When trigonal Sn4ZnPt5Pd4Sc5 (space group P3m1, No. 156) is calculated with r²SCAN, the net magnetic moment μ is 0.00 μB/atom.

When monoclinic WSi2 (space group C2/m, No. 12) is calculated with PBEsol, the shear elastic modulus is 179 GPa and the elastic modulus is 427 GPa. Measurements on WSi2 (I4/mmm) find a shear modulus of 204 GPa and a Young's modulus of 468 GPa.